Simulation summary

BaGe2F6 (C2/c) by r²SCAN → F 2p orbital occupancy per atom 5.6, F 2p-band center vs. VBM (occupied states) -3.99 eV
YSnSe (I4/mmm) by r2SCAN+rVV10 → Y 4d orbital occupancy per atom 1.9, Sn 5s orbital occupancy per atom 1.4, band center ε_5s − EF of occupied Sn states -7.30 eV, Sn 5p orbital occupancy per atom 2.8, Se 4p orbital occupancy per atom 4.7, band center ε_4p − EF of occupied Se states -3.29 eV
(NH4)2HPO3·H2O (P21/c) by r2SCAN+rVV10 → N 2p orbital occupancy per atom 4.3, N 2p-band center vs. VBM (occupied states) -6.47 eV, H 1s orbital occupancy per atom 0.5, H 1s-band center vs. VBM (occupied states) -6.30 eV, P 3p orbital occupancy per atom 1.5, P 3p-band center vs. VBM (occupied states) -4.66 eV
Ir8Cu (I4/mmm) by r²SCAN → Ir 5d orbital occupancy per atom 7.9, band center ε_5d − EF of occupied Ir states -3.95 eV, Cu 3d orbital occupancy per atom 9.6, band center ε_3d − EF of occupied Cu states -3.18 eV
La8AuIn2 (C2/m) by r²SCAN → In 5s orbital occupancy per atom 1.1, band center ε_5s − EF of occupied In states -5.40 eV, In 5p orbital occupancy per atom 2.1, band center ε_5p − EF of occupied In states -1.44 eV
KMgScS3 (P21/m) by r2SCAN+rVV10 → K 3p orbital occupancy per atom 6.0, K 3p-band center vs. VBM (occupied states) -12.89 eV, Sc 3d orbital occupancy per atom 1.6, S 3p orbital occupancy per atom 5.1, S 3p-band center vs. VBM (occupied states) -1.73 eV
C7H5Cl2FN2O3 (P-1) by r2SCAN+rVV10 → C 2p orbital occupancy per atom 2.3, C 2p-band center vs. VBM (occupied states) -6.14 eV, H 1s orbital occupancy per atom 0.5, H 1s-band center vs. VBM (occupied states) -7.06 eV, O 2p orbital occupancy per atom 4.5, O 2p-band center vs. VBM (occupied states) -4.93 eV
SrAu2InGa (I-4m2) by r²SCAN → Ga 4s orbital occupancy per atom 1.4, band center ε_4s − EF of occupied Ga states -6.01 eV, Ga 4p orbital occupancy per atom 2.4, band center ε_4p − EF of occupied Ga states -3.14 eV
Na2CuAlAs2 (Ibam) by r²SCAN → Cu 3d orbital occupancy per atom 9.8, Cu 3d-band center vs. VBM (occupied states) -2.56 eV, Al 3p orbital occupancy per atom 2.0, As 4s orbital occupancy per atom 1.6, As 4s-band center vs. VBM (occupied states) -10.85 eV, As 4p orbital occupancy per atom 4.3
SrY3Mg4 (P4/mmm) by r²SCAN → Y 4d orbital occupancy per atom 2.5, band center ε_4d − EF of occupied Y states -1.04 eV
Sc2Zr4Al3N3 (C2/c) by r²SCAN → Sc 3d orbital occupancy per atom 1.7, band center ε_3d − EF of occupied Sc states -2.36 eV, Zr 4d orbital occupancy per atom 2.8, band center ε_4d − EF of occupied Zr states -2.64 eV, Al 3p orbital occupancy per atom 2.3, band center ε_3p − EF of occupied Al states -2.25 eV
GaGeMoO6 (P42nm) by r2SCAN+U → Ge 4p orbital occupancy per atom 0.9, Ge 4p-band center vs. VBM (occupied states) -5.11 eV, Mo 4d orbital occupancy per atom 3.4, Mo 4d-band center vs. VBM (occupied states) -3.79 eV, O 2p orbital occupancy per atom 4.9, O 2p-band center vs. VBM (occupied states) -3.09 eV
CdCoPuO6 (P-31c) by r2SCAN+U → Cd 4d orbital occupancy per atom 9.9, Cd 4d-band center vs. VBM (occupied states) -6.64 eV, Co 3d orbital occupancy per atom 7.1, Co 3d-band center vs. VBM (occupied states) -2.48 eV, Pu 6d orbital occupancy per atom 1.6, Pu 6d-band center vs. VBM (occupied states) -4.23 eV
C10H6Cl6HgN2 (P-4b2) by r2SCAN+rVV10 → H 1s orbital occupancy per atom 0.7, H 1s-band center vs. VBM (occupied states) -6.08 eV, Cl 3p orbital occupancy per atom 5.2, Cl 3p-band center vs. VBM (occupied states) -2.41 eV
Cs2Li2NpTe4 (C2/m) by r2SCAN+rVV10 → Cs 5p orbital occupancy per atom 6.0, Cs 5p-band center vs. VBM (occupied states) -8.27 eV, Np 6d orbital occupancy per atom 2.3, Np 5f orbital occupancy per atom 4.0, Np 5f-band center vs. VBM (occupied states) -0.83 eV, Te 5s orbital occupancy per atom 1.7
La4Bi2O (I4/mmm) by r2SCAN+rVV10 → Bi 6p orbital occupancy per atom 3.6, band center ε_6p − EF of occupied Bi states -2.59 eV, O 2p orbital occupancy per atom 4.6, band center ε_2p − EF of occupied O states -5.38 eV
Dy2MgSi2 (P4/mbm) by r²SCAN → Dy 5d orbital occupancy per atom 2.4, band center ε_5d − EF of occupied Dy states -2.12 eV, Si 3p orbital occupancy per atom 3.2, band center ε_3p − EF of occupied Si states -2.64 eV
La2Ni3CuGa4 (P-4m2) by r²SCAN → Cu 3d orbital occupancy per atom 9.7, band center ε_3d − EF of occupied Cu states -3.38 eV, Ga 4s orbital occupancy per atom 1.2, band center ε_4s − EF of occupied Ga states -6.51 eV, Ga 4p orbital occupancy per atom 2.3, band center ε_4p − EF of occupied Ga states -2.68 eV
K3BiO4 (P-1) by r²SCAN → K 3p orbital occupancy per atom 6.0, K 3p-band center vs. VBM (occupied states) -11.89 eV, Bi 6s orbital occupancy per atom 1.0, Bi 6s-band center vs. VBM (occupied states) -8.01 eV, Bi 6p orbital occupancy per atom 1.2, Bi 6p-band center vs. VBM (occupied states) -3.02 eV
MgCdZn2Te4 (I-42m) by r2SCAN+rVV10 → Cd 4d orbital occupancy per atom 10, Cd 4d-band center vs. VBM (occupied states) -8.22 eV, Zn 3d orbital occupancy per atom 10, Zn 3d-band center vs. VBM (occupied states) -6.68 eV, Te 5s orbital occupancy per atom 1.9, Te 5s-band center vs. VBM (occupied states) -10.80 eV
LaSc2Pd (P4/mmm) by r²SCAN → Pd 4d orbital occupancy per atom 9.3, band center ε_4d − EF of occupied Pd states -3.61 eV
Y3Zn2Ge4 (C2/m) by r²SCAN → Ge 4p orbital occupancy per atom 3.2, band center ε_4p − EF of occupied Ge states -3.15 eV
LaNi5Sn2 (Immm) by r²SCAN → Sn 5s orbital occupancy per atom 1.5, band center ε_5s − EF of occupied Sn states -7.90 eV, Sn 5p orbital occupancy per atom 2.9, band center ε_5p − EF of occupied Sn states -3.29 eV
SrAu9In2 (R-3m) by r²SCAN → Au 5d orbital occupancy per atom 9.7, band center ε_5d − EF of occupied Au states -4.59 eV, In 5s orbital occupancy per atom 1.5, band center ε_5s − EF of occupied In states -4.76 eV, In 5p orbital occupancy per atom 2.1, band center ε_5p − EF of occupied In states -3.59 eV